formula & symmetry & system & theory & remark & result \\
\hline
MnAsSe & - & (001) film, about 8 Å thick (on the ordered crystal's own axes), with P for the outermost As & PBEsol+DMFT & - & largest persistent d-electron local moment in the paramagnet 2.685 Bohr magnetons; largest instantaneous d-shell magnetic moment 3.040 Bohr magnetons \\
AlHf2 (100) surface & I4/mcm & 16.9 Å film & r2SCAN+rVV10+SOC & - & work function φ 3.36 eV \\
Ni8PtCo2 (100) surface & C2/m & 18.4 Å film & HSE06 & - & magnetic moment 1.02 μB per atom \\
FeTi3 & Cmcm & neutral Ti vacancy defect (15-fold site), 24-atom cell & r²SCAN & - & N(E) within ~0.4 eV of EF 1.136 states/eV per atom \\
MoTe2 & - & substitutional vanadium on the Mo site in a sheet, 1 in 12 & PBEsol & - & work function φ 4.95 eV \\
Al8PAs3Sb4 & R3m & - & WC & doubtful: it includes the strain energy of another functional's geometry & formation energy from the elements -0.27 eV per atom \\
Sn3Ge5 & Pmm2 & neutral Sn vacancy (site 2 of 3), 32-atom cell, Sn-rich & HSE06 & doubtful: it includes the strain energy of another functional's geometry & defect formation energy 1.95 eV \\
Bi3Ca4SbSe8F4 & I4mm & - & r2SCAN+D3(BJ) & - & mixing energy relative to CaBiSe2F and CaSbSe2F in the P4/nmm structure 2.304 meV/atom \\
AgCuAl3 & I4mm & (110) surface, 7.9 Å film & PBEsol & - & surface energy γ 1.24 J/m² \\
Cu2CaP2 & P4/nmm & neutral Ca antisite on the Cu site (5-fold site), 30-atom cell & r²SCAN & - & N(E) within ~0.4 eV of EF 0.239 states/eV per atom \\
SnFr2I4 (001) surface & I4/mmm & 9.6 Å film & r²SCAN & - & surface energy γ 0.07 J/m² \\
ZnNiPtHf (100) surface & I-4m2 & 9.9 Å film & mBEEF & doubtful: it includes the strain energy of another functional's geometry & surface energy γ 1.92 J/m² \\
VMoSe2Te2 & P-6m2 & substitutional Ga on the vanadium site, 1 in 4 & rev-vdW-DF2 & - & N(E) within ~0.4 eV of EF 0.525 states/eV per atom; DOS spin polarization near EF 14.66 %; highest spin moment of any atom 1.142 Bohr magnetons \\
Sn2Pb3Se2Te3 & R3m & - & vdW-DF-cx & doubtful: it includes the strain energy of another functional's geometry & formation energy from the elements -0.42 eV per atom \\
Sc3YGe8 & C222 & - & HSE06 & doubtful: the cell and its end members may not have kept one structure & mixing energy relative to YGe2 and ScGe2 in the I41/amd structure 13.99 meV/atom \\
AlPtCoTi & R3m & substitutional Ni on the Pt site, 1 in 8 & PBEsol & - & calculated electronic gap between occupied and empty levels 0.000 eV \\